La_Hf–V_O complex at the 180° (100) domain wall in orthorhombic Pca2_1 HfO2 (tetragonal mode unflipped at the wall, zero polar-layer shift, total defect charge +1, sites (0, 0, 0) and (0.25, -0.25, -0.25) of the nonpolar prototype cell, 3-fold O site, areal pair density 1/(51 Å²)) was studied in PBEsol on r²SCAN+rVV10 geometries (remark: not checked against measurements; uncorrected for its images' field, which can attract the wall), where its abs(E_domain 1 − E_domain 2) of the defect equals 0.786 eV.
Within optB88-vdW//r²SCAN+rVV10, the reaction [C5H7O2]* + MoCl5 → Cl* + [C5H7O2]MoCl4* at a full inhibitor layer of acetylacetone (enol) (bound by Hacac → C5H7O2* + ½ H2; 3.4 per nm²) on bare TiN(100) slab (1.78 nm² supercell) (remark: not checked against measurements; other bonds change too) is found to have a reaction energy to the adsorbed products, relative to the separated reactants of -1.25 eV.
an isolated slab with 8 metal-atom layers built from bulk P21/c ZrO2 in the (110) orientation (H2O coverage of 5 per 39 Å² on each side) was studied in LDA on r²SCAN+rVV10 geometries (remark: not checked against measurements), where its energy with respect to the bulk monoclinic (P21/c) phase and isolated H2O at 0 K equals -443.7 meV per cation.
gaseous CF4⁺ (doublet, in loosely held pieces, cation of: carbon tetrafluoride) was studied in ωB97X-D3(BJ), where its zero-point vibrational energy equals 0.409 eV, its min. harmonic vib. freq. equals 70 1/cm and its maximum harmonic wavenumber ν̃_max equals 1672 1/cm.
Within rev-vdW-DF2, substitutional Cl at the Zr site in a freestanding β-ZrNCl monolayer (remark: the same atoms are lower as another defect; an unsure charge correction; such values missed their lab check) is found to have a (2+/1+) thermodynamic transition level above the valence band edge of -0.35 eV, a (2+/1+) thermodynamic transition level below the conduction band edge of 2.26 eV and a (+2/+1) charge transition level relative to the vacuum level of -7.23 eV.
Within RPBE, an iron-on-nickel substitution in NiSi in No. 62 (remark: not checked against measurements) is found to have an E_f − E_f,min for Fe sites, Ni-rich limit bounded by zero native defect formation energy of 0.00 eV, an E_f − E_f,min for Fe sites, Si-rich limit bounded by zero native defect formation energy of 0.00 eV and a ΔEf relative to the most stable Fe site (midpoint chemical potentials) of 0.00 eV.
One H2 molecule in amorphous SiO2 network (in the ring of 9 Si and 9 O forming one cell's limiting constriction, whose centre lies 2.6 Å from the nearest atom of the undistorted network, shortest contact 2.39 Å for H···O) was studied in r²SCAN on r²SCAN+rVV10 geometries (remark: not checked against measurements; a learned potential made the glass; one of the path's saddles is unconfirmed, so the barrier may be too low), where its overall permeation barrier along the optimal minimum-energy path (MEP) through the glass, referenced to the isolated gas species equals 0.07 eV and its energy barrier for diffusion along the easiest path through the glass (highest point minus lowest-energy site) equals 0.11 eV.
a single gas-phase pair of neutral S atoms (lowest-lying state found, unrestricted orbitals) was studied in scalar-relativistic r²SCAN, where its number of unpaired electrons (nα − nβ) at r = 0.15 Å equals 0.00, its number of unpaired electrons (nα − nβ) at r = 0.2 Å equals 0.00, its number of unpaired electrons (nα − nβ) at r = 0.25 Å equals 0.00, its number of unpaired electrons (nα − nβ) at r = 0.3 Å equals 0.00, its number of unpaired electrons (nα − nβ) at r = 0.35 Å equals 0.00 and its number of unpaired electrons (nα − nβ) at r = 0.8 Å equals 2.
Within RPBE//rev-vdW-DF2, the reaction cyclo[CCHCHCHCH]* → cyclo[CCCHCHCH]* + H* on Al/Ir-terminated IrAl(110) is found to have an Ea from the adsorbed reactant of 0.50 eV.
B at the Ir(111)/Ti(0001) coincidence interface (1 solute per 1.02 nm², 16:13 surface unit cell match, twist angle 13.9°, Ti strain 2.7% and 2.7%) was studied in DFT (PBEsol) (remark: the same calculation in r2SCAN missed its lab check; an idealized interface, with no sites tried inside the Ti; the interface's composition is only metastable; the conductor would break within itself first), where its Rice-Wang strengthening energy per solute atom (positive = strengthening, negative = embrittling), solute remaining on the Ir surface equals 0.23 eV.
Na substituting for Sn in free-standing monolayer 1T-SnS2 was studied in r²SCAN+rVV10 + spin-orbit coupling (remark: such values missed their lab check), where its (1-/2-) thermodynamic transition level above the valence band edge equals 2.17 eV, its (1-/2-) thermodynamic transition level below the conduction band edge equals -0.22 eV and its (-1/-2) charge transition level relative to the vacuum level equals -4.94 eV.
Within DFT (r2SCAN), Zr on Sc's site in cubic Sc2O3 in Ia-3 (in its lowest form at each charge) (remark: not checked against measurements) is found to have a lowest eigenvalue of the elastic dipole tensor in charge state -1, with the Fermi level at the VBM (positive for lattice expansion) of 4.7 eV, an intermediate principal value of the elastic dipole tensor (positive = expansive) for charge state -1, Fermi level at the VBM of 7.4 eV and a largest principal value of the elastic dipole tensor in charge state -1 with the Fermi level at the VBM (positive for lattice expansion) of 9.4 eV.
wurtzite AlN with Zn on 16.7% of the cation sites and Si on 16.7% of the cation sites ((0001) film at -3% biaxial strain, one quasi-random Al32Zn8Si8N48 cell, single domain) was studied in DFT-LDA (remark: not checked against measurements), where its piezoelectric tensor element e33 equals 0.87 C/m2, its piezoelectric tensor element e31 equals -0.79 C/m2, its piezoelectric tensor element e15 equals -0.58 C/m2 and its effective e31 of a clamped film equals -1.02 C/m2.
A fluorine-on-carbon substitution in 4H-SiC (4H polytype, charge +2, spin 1/2, on the quasi-cubic site of C, about Cs symmetry, nucleus: Si with 3 C at 1.82 to 1.85 Å and 1 F at 1.87 Å, 3.52 Å from the atom with the most spin) was studied in hybrid DFT (HSE06) (remark: this charge is never the stable one), where its local spin population from Voronoi analysis equals 0.036 electrons, its local s-channel spin population (PAW-sphere projection) equals 0.002 electrons and its integrated p spin density inside the atomic PAW sphere equals 0.017 electrons.
Within PBE0-D3(BJ)//ωB97X-D3(BJ), the gas-phase abstraction Ru(acac)2(CO)2 + H → Ru(CH3C(O)CHC(CH2)O)(acac)(CO)2 + H2 (acac: acetylacetonate) (remark: the same calculation in ωB97M-V missed its lab check on transition metals' reaction enthalpies) is found to have a ΔHr(T = 298 K) of -34.8 kJ/mol.
Within rev-vdW-DF2, adsorbed TiCl4 on the Si-terminated (111) surface of C54-phase TiSi2 at a preadsorbed Si coverage of 8.8 atoms nm⁻² (surface cell area 1.36 nm²) is found to have a nearest-neighbour Ti_ads–Si_surf distance of 2.87 angstrom and a d_max(Ti-Cl) within the adsorbate of 2.23 angstrom.
dissociation of adsorbed N2H4 into 2 adsorbed NH2 on Ir(111) at a F precoverage of 13.6 nm⁻² (surface cell area 1.03 nm²) was studied in RPBE//rev-vdW-DF2 (remark: any barrier to entering the layer is left out; no saddle, and the path may rise further), where its apparent activation energy along the proposed path, relative to the reactant in the gas phase equals -2.23 eV.
Within DFT (r2SCAN), V_O defect in a stack of a-SiO2 sandwiched between TaN(001) electrodes, with added O at an areal density of 4.0 nm⁻² (site in the amorphous SiO2 film with 2 Si bonds, 8.0 Å from the electrode's outermost plane at interface 2, 8.0×10¹³ cm⁻²) (remark: one site in one model; in the electrode's N vacancy, the O ends in a void beside the site; not checked against measurements) is found to have an energy to transfer this site's O into an inner interstitial site of the electrode (negative if energetically favourable) of 4.03 eV and an energy to transfer this site's O onto an already vacant N site of the electrode (negative if energetically favourable) of 3.92 eV.
the gas-phase dissociation 1,4-C6H4(NH2)2⁺ → C6H6N (SMILES Nc1cc[c]cc1) + NH2⁺ (parent molecule: 1,4-diaminobenzene) was studied in ωB97M-V//ωB97X-D3(BJ) (remark: not checked against measurements), where its E_diss at 0 K equals 8.98 eV.
atomic chlorine adsorbed on Si-terminated Mo5Si3(110) was studied in optB88-vdW//rev-vdW-DF2 (remark: the same calculation in rev-vdW-DF2 missed its lab check), where its adsorption energy (negative values indicate binding) equals -3.87 eV and its E_form using HCl gas and H2 gas as references equals -1.67 eV.
Within transition-state theory on r²SCAN+rVV10, the reaction C4H10N* → C4H9* + HN* at a full inhibitor layer of butylamine (bound by BuNH2 → C4H10N* + ½ H2; 6.1 per nm²) on bare W(110) (1.48 nm² cell) (remark: this method missed its lab check on layers' densities and losses; with estimated vibrations) is found to have a common logarithm of the preexponential factor (in s⁻¹) of the forward rate constant at 250 °C of 13.7 and a 250 °C rate constant in the forward direction, as log10(k/s⁻¹) of 0.4.
A Zn atom (bonded to 4 O at 1.94 to 2.07 Å) in a-In–Ga–Zn–O with cation ratio In:Ga:Zn = 5:1:3 (defect-free, melt-quenched sample 4) was studied in LAK on r²SCAN geometries (remark: such values missed their lab check; a learned potential made the glass), where its zinc-67 quadrupolar coupling C_Q equals 19.5 MHz.
Hf randomly substituted for Si in Hf2Si in No. 140 (6.2 defects per 100 lattice sites, i.e. 19% of the Si sublattice) was studied in DFT (PBEsol), where its typical Si–Si nearest-neighbor distance equals 2.61 angstrom, its typical distance d(Si–Hf) to the closest Hf atom equals 2.72 angstrom and its typical Hf–Hf nearest-neighbor distance equals 2.89 angstrom.
the aqueous cleavage of the Si-O bond of Si(NH2)(OH)2-OSiH3 (a cluster model of silicon oxynitride) by acid hydrolysis with H3O⁺ (3 further explicit waters, etchant at 1 mol/L, an alternative to the lowest path found, associative path) was studied in PBE0-D3(BJ)/SMD//B3LYP-D4 (remark: this method missed its lab check), where its Gibbs free energy of activation ΔG‡ at 25 °C for the greatest climb from the reactants or any previously reached minimum equals 43.0 kJ/mol.